Computed values

Crystal  Symmetry  Method  Number of electrons in occupied 3d states per Ni atom  Mean energy of the filled nickel 3d states measured from the Fermi level [eV]  Number of electrons in occupied 4s states per Ga atom  Mean energy of the filled gallium 4s states measured from the Fermi level [eV]  Number of electrons in occupied 4p states per Ga atom  Mean energy of the filled gallium 4p states measured from the Fermi level [eV]
orthorhombic nickel gallium germanide (Ni2GaGe2)  Pmmn, no. 59  r²SCAN  8.9  -2.64  1.2  -7.69  2.2  -5.18